DFT results

compound & symmetry & theory & energy of formation [eV/atom] \\
\hline
Mn7C & C2/m & r2SCAN & -0.01 \\